First-principles data

tetragonal LiHgPO4 (space group P-42_1m, tetragonal) | r2SCANh | net spin moment 0.00 μB/atom
monoclinic Zr2S3 (space group C2/m, monoclinic) | r²SCAN | net spin moment 0.00 μB/atom
orthorhombic Li2GeSe3 (space group Cmc2_1, orthorhombic) | r²SCAN | net spin moment 0.00 μB/atom
BaLu2O4 (space group Cmcm) | r²SCAN | net spin moment 0.00 μB/atom
tetragonal Pt5Au4 (space group I4/mmm, tetragonal) | r²SCAN | net spin moment 0.00 μB/atom
hexagonal Ti4GeN3 (space group P6_3/mmc, hexagonal) | GGA-PBEsol | net spin moment 0.00 μB/atom
monoclinic Sb4As3S (space group Pm, monoclinic) | r2SCAN+rVV10 | net spin moment 0.00 μB/atom
Ca30FeVO32 (space group P4/mmm) | r2SCAN+U (remark: the magnetic order is undecided) | net spin moment 0.11 μB/atom
CaLu2Te4 (space group P2/m) | r2SCAN+rVV10 | net spin moment 0.00 μB/atom
cubic Cs3BiO3 (space group P2_13, cubic) | r2SCAN+rVV10 | net spin moment 0.00 μB/atom
SnO (space group Cmcm) | r2SCAN+rVV10 | net spin moment 0.00 μB/atom
cubic Cd6PdO8 (space group Fm-3m, cubic) | r²SCAN | net spin moment 0.00 μB/atom
orthorhombic Be(OH)2 (beryllium dihydroxide) (space group P2_12_12_1, orthorhombic) | HSE06+D3 | net spin moment 0.00 μB/atom
ε-Fe2N-type vanadium hemicarbide | r²SCAN | net spin moment 0.00 μB/atom
cubic ZrCu5 (space group F-43m, cubic) | GGA-PBEsol | net spin moment 0.00 μB/atom
GeSe (space group R3m) | r²SCAN | net spin moment 0.00 μB/atom
monoclinic Hf5Zr2N2 (space group C2/m, monoclinic) | r²SCAN | net spin moment 0.00 μB/atom
thortveitite-type magnesium diarsenate (space group C2/m, monoclinic) | r²SCAN | net spin moment 0.00 μB/atom
tetragonal Ba3In2O6 (space group I4/mmm, tetragonal) | r2SCANh | net spin moment 0.00 μB/atom
CoRuF6 (space group R-3) | r²SCAN | net spin moment 0.00 μB/atom
tetragonal NbNi2Al5 (space group I4/mmm, tetragonal) | r2SCAN+rVV10 | net spin moment 0.00 μB/atom
orthorhombic Li3CaGa2 (space group Cmcm, orthorhombic) | r²SCAN | net spin moment 0.00 μB/atom
cubic K3SrNb4O12 (space group Im-3m, cubic) | r²SCAN | net spin moment 0.00 μB/atom
tetragonal Ca2AuIn8 (space group P4/mmm, tetragonal) | r²SCAN | net spin moment 0.00 μB/atom
orthorhombic ZrBi (space group Cmcm, orthorhombic) | r²SCAN | net spin moment 0.00 μB/atom
tetragonal ordered HgTe0.75S0.25 (space group P-4m2, tetragonal) | HSE | net spin moment 0.00 μB/atom
monoclinic CuP2 (copper diphosphide) (space group P2_1/c, monoclinic) | HSE06+D3 | net spin moment 0.00 μB/atom
Ga2Ti2O7 (space group P-1) | r2SCAN+U | net spin moment 0.00 μB/atom
monoclinic AgAuTe (space group P2_1/c, monoclinic) | r²SCAN | net spin moment 0.00 μB/atom
α-tungsten monoboride (space group I4_1/amd, tetragonal) | r²SCAN | net spin moment 0.00 μB/atom
AlB2-type scandium diboride (space group P6/mmm, hexagonal) | r²SCAN | net spin moment 0.00 μB/atom
tetragonal K3Ag9Sb4S12 (space group I-4, tetragonal) | r²SCAN | net spin moment 0.00 μB/atom